C₄Hf₂SiTi in P3m1, #156, (112̄0) face, 6.8 Å thin film; optB88-vdW; theoretical band gap E_g: 0.64 eV
Ag₃In₈Zn, (111)-oriented film, ≈11 Å thick, In → Al substitution at the outermost In sites; HSE06; theoretical band gap E_g: 0.00 eV
Cu₂MgPtSc₄ in R3̄m, #166; PBEsol; theoretical band gap E_g: 0.00 eV
Cu2NiZnTe4 in I-42m, Bi substituting for Te, 1 in 16; r²SCAN+SOC; near-Fermi-level density of states (DOS, window half-width ≈ 0.4 eV): 0.673 states/eV per atom
Ba₂CaO₆W in C2/m, #12, (010) face, 8.8 Å thin film; HSE06; ionization potential (IP): 6.19 eV
MoS₆Se₂Ta₃ in Imm2, #44, neutral missing tantalum atom (next to 4 S and 2 Se), calculated in a cell of 24 atoms; HSE06+D3(BJ); near-Fermi-level density of states (DOS, window half-width ≈ 0.4 eV): 0.422 states/eV per atom
SeTaTe in P3m1, #156, two-dimensional structure, 1-layer; rev-vdW-DF2 (remark: doubtful); workfunction: 4.73 eV
ZrMo2VS8 in Imm2, Sc substituting for Mo, 1 in 4; PBEsol (remark: doubtful: it includes the strain energy of another functional's geometry); substitutional energy: 0.22 eV
ScCuOS in P4/nmm, (101) surface, 13.2 Å film; sX-LDA (remark: doubtful: the cells may differ in a second way, such as a distortion that only some of them made, so their differences needn't come from the stated change); theoretical smallest direct gap: 2.600 eV
La₂O₆SnSr in P2₁/c, #14; r2SCAN; ΔE_f: -2.94 eV atom⁻¹
Ga₂MgTi in P4/mmm, #123, tin-for-magnesium substitution, 1-in-8 replacement; optB88-vdW (remark: doubtful: it includes the strain energy of another functional's geometry); substitutional energy: 1.12 eV
CuGdOSe in P4/nmm, #129; r2SCAN; theoretical largest energy gap near the Fermi level: 1.672 eV; theoretical energy gap between occupied and unoccupied states: 1.672 eV
AlBaGeZn₂ in I4mm, #107; BLYP; near-Fermi-level density of states (DOS, window half-width ≈ 0.2 eV): 0.334 states/eV per atom
AlNTi in I4̄m2, #119, vanadium-for-titanium substitution, 1-in-10 replacement; LDA (remark: doubtful: it includes the strain energy of another functional's geometry); substitutional energy: 0.58 eV
F₆FrOs in R3̄, #148, (112̄0) face, 8.1 Å thin film; r²SCAN+D3(BJ)-ATM (remark: doubtful: it includes the strain energy of another functional's geometry); surface energy γ: 0.14 J/m²
Cd₆S₂SeTe₃ in Cm, #8; PBEsol; unit-cell edge length a: 14.56 Å; lattice constant b: 4.401 Å; length of lattice vector c: 12.35 Å
Cd₂MgSe₃ in P3̄m1, #164, (101̄0) face, 3.4 Å thin film; HSE06; theoretical band gap E_g: 1.59 eV
Ge₄NbTa in C2/m, #12; r2SCAN; unit-cell edge length a: 9.134 Å; lattice constant b: 3.379 Å; length of lattice vector c: 6.771 Å
Mn₁₁Si₅ in Pm3̄m, #221, arsenic-for-silicon substitution (site 1 of 3), 1-in-10 replacement; MS-B86bl; near-Fermi-level density of states (DOS, window half-width ≈ 0.4 eV): 0.576 states/eV per atom; spin polarisation in the vicinity of the Fermi level: -50.87 %; total spin magnetic moment of the cell: 20.98 μB; maximum site-projected spin moment: 1.669 μB
MoTa₂ in C2/m, #12, (100) face, 4.0 Å thin film; PBEsol+DMFT; theoretical band gap E_g: 0.00 eV
Pb₂STe in C2/m, #12, (001) face, 14.3 Å thin film; HSE06; nearest-neighbor distance averaged over all atoms: 2.900 Å; height difference between the highest and lowest nuclei in the film: 13.44 Å; minimum atomic pair distance r_min: 2.753 Å
Heusler HfCo2Sn in Fm-3m, Fe substituting for Co, 1 in 16; r2SCAN; near-Fermi-level density of states (DOS, window half-width ≈ 0.4 eV): 0.303 states/eV per atom; spin polarisation in the vicinity of the Fermi level: 40.39 %; total spin magnetic moment of the cell: 15.01 μB; maximum site-projected spin moment: 1.276 μB
Ag₂CaSe₄Si in I222, #23, (100) face, 14.1 Å thin film; HISS (remark: doubtful: it includes the strain energy of another functional's geometry); surface energy γ: 0.25 J/m²
Pt6Ni5Si in Cmmm; PET-OMat-S (machine-learned potential) (remark: without LO-TO splitting); top zone-centre optical mode: 276 1/cm